r2SCAN run on FeSi-type chromium monosilicide finished: single-crystal elastic constant C11 = 326 GPa, single-crystal elastic constant C12 = 76.5 GPa, single-crystal elastic constant C44 = 106 GPa
r2SCAN run on trigonal Cs2NaRhH6 (P-3m1, no. 164) finished: average Bader volume per Cs atom = 42.4 Å³, average Bader volume per Na atom = 10.5 Å³, average Bader volume per Rh atom = 18.0 Å³, average Bader volume per H atom = 12.7 Å³
r2SCAN run on rhombohedral Ba6RhAu2In (R3, no. 146) finished: mean atomic volume = 42.6 Å3/atom
r2SCAN run on rhombohedral Al8C3N4 (R-3m, no. 166) finished: hyperbolic bandwidth = 0.73 eV, average interband dielectric loss factor ε″ over the 800–2500 nm band = 1.1
r2SCAN+rVV10 run on C12H8CuIN4 (P-1) finished: electron effective mass along an axis tilted 13 degrees from [1−10] = 5.1 m_0, electron effective mass along an axis tilted 20 degrees from [111] = 8.0 m_0, electron effective mass along an axis tilted 8 degrees from [11−1] = 27 m_0
r2SCAN run on BaMg3(P2O7)2 (P21/c) finished: average Bader volume per Ba atom = 23.8 Å³, average Bader volume per Mg atom = 4.8 Å³, average Bader volume per P atom = 2.8 Å³, average Bader volume per O atom = 15.2 Å³
r2SCAN+rVV10 run on CuGe2Te4 (P-42m) finished: lightness (L*) = 68, colour parameter a* = 7, b* (CIELAB color) = 5, CIELAB chroma C* = 8
r2SCAN run on Nb2O3 (C2/c) finished: niobium electric field gradient (V_zz) = 3.07 ×10²¹ V/m², EFG asymmetry (Nb) = 0.86, absolute value of eQV_zz/h at the niobium nucleus = 23.8 MHz, highest Nb NQR frequency = 3.71 MHz
r2SCAN run on monoclinic Y2Os2Ge2B (C2/m, no. 12) finished: average interband dielectric loss factor ε″ over the 800–2500 nm band = 18
r2SCAN run on orthorhombic V12Ge3Si (Pmmm, no. 47) finished: formation enthalpy = -0.42 eV atom⁻¹
r2SCAN run on cubic ZnInGa (F-43m, no. 216) finished: unscreened plasma energy of the conduction electrons = 8.86 eV, lowest bulk plasmon energy = 11.98 eV, −ε′/ε″ (633 nm) = 1.9, solar absorptivity of the opaque material = 17 %, luminous transmittance of a 10 nm thick film = 15 %, average interband dielectric loss factor ε″ over the 800–2500 nm band = 37
r2SCAN run on monoclinic Au6GaSb2 (C2/m, no. 12) finished: average Bader volume per Au atom = 22.5 Å³, average Bader volume per Ga atom = 14.5 Å³, average Bader volume per Sb atom = 23.5 Å³